First-principles data

## Ag3SnSe4 (I-42m, #121), Cu-on-Ag substitution (site 2 of 2), 1 of 12 replaced
DFT (r2SCAN) results
unit-cell edge length a: 5.986 Å
unit-cell parameter c: 11.94 Å
mean dopant–neighbour distance over the 4 closest atoms: 2.400 Å
volume change per atom: -1.664 %